Computed values

* gas-phase dissociative ionization e⁻ + Nb(tBu)F4 → Nb(tBu)F3 + F⁺ + 2 e⁻: r²SCAN-D4//ωB97X-D3(BJ) (remark: not checked against measurements) 0 K thermochemical threshold energy 23.06 eV
* the gas-phase dissociative ionization e⁻ + HfCl3(OEt) → HfCl2(OEt)⁺ + Cl + 2 e⁻: CCSD(T)//ωB97X-D3(BJ) (remark: not checked against measurements) 0 K thermochemical threshold energy 12.33 eV
* the gas-phase ion-pair formation e⁻ + Fe(chd)(CO)3 → Fe(chd)(CO)2⁻ + CO⁺ + e⁻, chd: 1,3-cyclohexadiene: B2GP-PLYP-D3(BJ)//ωB97X-D3(BJ) (remark: not checked against measurements; the double hybrid and the other functionals disagree; spin-contaminated) 0 K thermochemical threshold energy 15.84 eV
* the gas-phase dissociative ionization e⁻ + IrCp(vtms) → Ir(vtms) + Cp⁺ + 2 e⁻, vtms: vinyltrimethylsilane: PBE0-D3(BJ)//ωB97X-D3(BJ) (remark: not checked against measurements) 0 K thermochemical threshold energy 12.52 eV